Calculated properties

Formula	System	Method	Remark	Result
isolated slab with 2 metal-atom layers built from bulk ferroelectric Pca21 HfO2 in the (111) orientation	bulk polarization along c, 1×2 supercell, transfer of 1 O²⁻ per 90 Å² cell to the positive termination from the negative one, polarity assigned as cleaved	r2SCAN+rVV10	not checked against measurements; the film left that phase as it relaxed, and what it became depends on the search; the k-mesh can miss a band edge	EA of the positively polarized surface 2.47 eV; electron affinity of the negative polar surface 2.44 eV
unsupported (100) nanosheet comprising 6 cationic layers of antipolar Pbca-Hf0.5Zr0.5O2	indexed with a = 10.0 Å, b = 5.2 Å, c = 5.1 Å, alternating Hf/Zr layers, coverage of 2 NH3 per 27 Å² surface cell on each side	one-shot HSE06 on r2SCAN+rVV10 orbitals and geometries	not checked against measurements; the lowest empty level may be a vacuum state; sensitive to the arrangement of H; the k-mesh can miss a band edge	χ (mean of both faces) 0.56 eV; theoretical band gap (counting any surface states) 4.81 eV
unsupported (111) thin film of fluorite-structured CeO2 (Fm-3m) with 5 cation layers	double-sided HCl adsorption, 3 per side per 51 Å² cell	one-shot HSE06 on r2SCAN+rVV10 orbitals and geometries	not checked against measurements; sensitive to the arrangement of H; one-shot gaps come out too wide in this compound; the k-mesh can miss a band edge	χ (mean of both faces) 4.49 eV; theoretical band gap (counting any surface states) 3.83 eV
a free-standing (010) film of 6 cation layers cut from antipolar orthorhombic (Pbca) ZrO2	indexed on a 10.1 × 5.3 × 5.1 Å cell, with 2 HF taken up on each face per 51 Å² cell	one-shot HSE06 on r2SCAN+rVV10 orbitals and geometries	not checked against measurements; sensitive to the arrangement of H; the k-mesh can miss a band edge	electron affinity measured from the bulk EC to the mean of the two surface vacuum levels 2.99 eV